First-principles data

When Ag4 Li1 O4 Sb1 (P2/c) is calculated with r2SCAN+rVV10, the minimum ħω_p over polarizations is 1.10 eV, the flat-surface absorptance averaged over the solar spectrum is 63 %, the plasmonic FOM (−Re ε/Im ε) at 633 nm is 0.00, the reflectance (633 nm) is 12 %, the light transmittance τv of a layer of thickness 10 nm under daylight illumination is 79 % and the reflectance difference between polarizations at 633 nm is 22 points.
We ran r²SCAN on Cd3Se (P4/mmm) (wavelength: 633, thickness: 10) and found that its minimum ħω_p over polarizations is 1.91 eV, its reflectance (633 nm) is 64 %, its plasmonic FOM (−Re ε/Im ε) at 633 nm is 0.48, its L* colour parameter is 79, its a* (redness/greenness) is 5 and its CIELAB yellow-blue coordinate b* is 12.
When NaCaPt2P2 (P-6m2) (wavelength: 633, thickness: 10) is calculated with GGA-PBEsol, the minimum ħω_p over polarizations is 2.71 eV, the reflectance (633 nm) is 58 %, the plasmonic FOM (−Re ε/Im ε) at 633 nm is 1.04, the L* colour parameter is 81, the a* (redness/greenness) is -5 and the CIELAB yellow-blue coordinate b* is 7.
When Ag9 Cu8 Ga21 O36 (P-3m1) (wavelength: 950, thickness: 10) is calculated with GGA-PBEsol, the minimum ħω_p over polarizations is 0.00 eV, the ratio of the two largest principal plasma energies (smaller/larger) is 1, the transparency bandwidth above the lowest plasmon energy is 1.21 eV, the reflectance (950 nm) is 69 %, the plasmonic FOM (−Re ε/Im ε) at 950 nm is 2.97 and the L* colour parameter is 37.
When Se1 Tl1 (Fm-3m) is calculated with r²SCAN, the minimum ħω_p over polarizations is 6.14 eV and the flat-surface absorptance averaged over the solar spectrum is 40 %.
We ran GGA-PBEsol on Al1 In5 Sr2 (P4/mmm) (wavelength: 532, thickness: 10) and found that its minimum ħω_p over polarizations is 6.06 eV, its reflectance (532 nm) is 83 %, its plasmonic FOM (−Re ε/Im ε) at 532 nm is 2.10, its L* colour parameter is 93, its a* (redness/greenness) is -1 and its CIELAB yellow-blue coordinate b* is 3.
We ran GGA-PBE on In4 Mg1 Pt4 (R-3m) (wavelength: 633, thickness: 10) and found that its minimum ħω_p over polarizations is 4.40 eV, its reflectance (633 nm) is 65 %, its plasmonic FOM (−Re ε/Im ε) at 633 nm is 0.80, its L* colour parameter is 80, its a* (redness/greenness) is 4 and its CIELAB yellow-blue coordinate b* is 13.
We ran GGA-PBEsol on Sr3PdGa5 (P-62m) (wavelength: 633, thickness: 10) and found that its minimum ħω_p over polarizations is 4.31 eV, its reflectance (633 nm) is 57 %, its plasmonic FOM (−Re ε/Im ε) at 633 nm is 0.87, its L* colour parameter is 72, its a* (redness/greenness) is 12 and its CIELAB yellow-blue coordinate b* is 3.
When Hf1 Sc2 Se4 (Cmmm) (wavelength: 633, thickness: 200) is calculated with GGA-PBEsol, the minimum ħω_p over polarizations is 3.76 eV, the ratio of the two largest principal plasma energies (smaller/larger) is 0.84, the reflectance (633 nm) is 26 %, the plasmonic FOM (−Re ε/Im ε) at 633 nm is 0.00, the L* colour parameter is 62 and the a* (redness/greenness) is -4.
We ran GGA-PBE on Li7 Se2 Tl1 (I4/mmm) (wavelength: 633, thickness: 10) and found that its minimum ħω_p over polarizations is 0.25 eV, its transparency bandwidth above the lowest plasmon energy is 0.30 eV, its reflectance (633 nm) is 33 %, its plasmonic FOM (−Re ε/Im ε) at 633 nm is 0.00, its L* colour parameter is 66 and its a* (redness/greenness) is -2.
We ran r²SCAN on As2 Au1 Cd4 K1 (R-3m) (wavelength: 633, thickness: 10) and found that its minimum ħω_p over polarizations is 0.52 eV, its reflectance (633 nm) is 37 %, its plasmonic FOM (−Re ε/Im ε) at 633 nm is 0.00, its L* colour parameter is 69, its a* (redness/greenness) is -1 and its CIELAB yellow-blue coordinate b* is -9.
We ran GGA-PBEsol on half-Heusler ScPtSn (wavelength: 633, thickness: 10) and found that its minimum ħω_p over polarizations is 4.15 eV, its ratio of the two largest principal plasma energies (smaller/larger) is 1, its reflectance (633 nm) is 41 %, its plasmonic FOM (−Re ε/Im ε) at 633 nm is 0.00, its L* colour parameter is 75 and its a* (redness/greenness) is -6.
When Li3Cu2P2 (P-4m2) is calculated with r²SCAN, the minimum ħω_p over polarizations is 4.38 eV, the flat-surface absorptance averaged over the solar spectrum is 50 %, the plasmonic FOM (−Re ε/Im ε) at 633 nm is 0.00, the reflectance (633 nm) is 3 %, the light transmittance τv of a layer of thickness 10 nm under daylight illumination is 92 % and the reflectance difference between polarizations at 633 nm is 0 points.
We ran GGA-PBEsol on YRu2As2 (I4/mmm) (wavelength: 633, thickness: 10) and found that its minimum ħω_p over polarizations is 3.27 eV, its ratio of the two largest principal plasma energies (smaller/larger) is 0.63, its reflectance (633 nm) is 47 %, its plasmonic FOM (−Re ε/Im ε) at 633 nm is 0.00, its L* colour parameter is 72 and its a* (redness/greenness) is 1.
We ran r²SCAN on TlBa2TeO6 (Fm-3m) and found that its minimum ħω_p over polarizations is 3.13 eV, its flat-surface absorptance averaged over the solar spectrum is 69 % and its light transmittance τv of a layer of thickness 200 nm under daylight illumination is 6 %.
When Bi1 O2 Y2 (I4/mmm) is calculated with r²SCAN, the minimum ħω_p over polarizations is 0.27 eV, the flat-surface absorptance averaged over the solar spectrum is 46 %, the light transmittance τv of a layer of thickness 200 nm under daylight illumination is 52 % and the ratio of the two largest principal plasma energies (smaller/larger) is 1.
When Se1 Si1 Zr1 (P4/nmm) (wavelength: 633, thickness: 10) is calculated with GGA-PBEsol, the minimum ħω_p over polarizations is 1.55 eV, the reflectance (633 nm) is 45 %, the plasmonic FOM (−Re ε/Im ε) at 633 nm is 0.00, the L* colour parameter is 73, the a* (redness/greenness) is 0.00 and the CIELAB yellow-blue coordinate b* is -1.
We ran r2SCAN+rVV10 on CaY2Te3 (C2/m) and found that its minimum ħω_p over polarizations is 3.38 eV, its flat-surface absorptance averaged over the solar spectrum is 54 %, its plasmonic FOM (−Re ε/Im ε) at 633 nm is 0.00, its reflectance (633 nm) is 13 %, its light transmittance τv of a layer of thickness 200 nm under daylight illumination is 7 % and its reflectance difference between polarizations at 633 nm is 2 points.
When Ca1 Cu2 Sb4 Sr1 (P4mm) is calculated with r2SCAN+rVV10, the minimum ħω_p over polarizations is 1.98 eV, the flat-surface absorptance averaged over the solar spectrum is 39 %, the plasmonic FOM (−Re ε/Im ε) at 633 nm is 0.58, the reflectance (633 nm) is 61 %, the light transmittance τv of a layer of thickness 10 nm under daylight illumination is 63 % and the reflectance difference between polarizations at 633 nm is 44 points.
We ran r²SCAN on Al1 Ca1 Ge1 (P-6m2) and found that its minimum ħω_p over polarizations is 3.70 eV, its flat-surface absorptance averaged over the solar spectrum is 55 %, its plasmonic FOM (−Re ε/Im ε) at 633 nm is 0.00, its reflectance (633 nm) is 32 %, its light transmittance τv of a layer of thickness 10 nm under daylight illumination is 42 % and its reflectance difference between polarizations at 633 nm is 12 points.
When Na5Pt3B (P-62m) is calculated with r²SCAN, the minimum ħω_p over polarizations is 2.59 eV, the flat-surface absorptance averaged over the solar spectrum is 46 %, the plasmonic FOM (−Re ε/Im ε) at 633 nm is 0.11, the reflectance (633 nm) is 55 %, the light transmittance τv of a layer of thickness 10 nm under daylight illumination is 35 % and the reflectance difference between polarizations at 633 nm is 12 points.
We ran r2SCAN+rVV10 on Li2 Pd1 Pt1 (Pnma) (wavelength: 633, thickness: 10) and found that its minimum ħω_p over polarizations is 3.18 eV, its ratio of the two largest principal plasma energies (smaller/larger) is 0.90, its reflectance (633 nm) is 60 %, its plasmonic FOM (−Re ε/Im ε) at 633 nm is 0.90, its L* colour parameter is 81 and its a* (redness/greenness) is 0.00.
When Mo1 Si1 (Pm-3m) (wavelength: 633, thickness: 10) is calculated with GGA-PBEsol, the minimum ħω_p over polarizations is 7.97 eV, the ratio of the two largest principal plasma energies (smaller/larger) is 1, the transparency bandwidth above the lowest plasmon energy is 0.00 eV, the reflectance (633 nm) is 84 %, the plasmonic FOM (−Re ε/Im ε) at 633 nm is 2.07 and the L* colour parameter is 91.
We ran GGA-PBEsol on Mg3Pd3SnSb2 (P3m1) (wavelength: 633, thickness: 10) and found that its minimum ħω_p over polarizations is 4.27 eV, its transparency bandwidth above the lowest plasmon energy is 0.00 eV, its reflectance (633 nm) is 70 %, its plasmonic FOM (−Re ε/Im ε) at 633 nm is 1.95, its L* colour parameter is 60 and its a* (redness/greenness) is 48.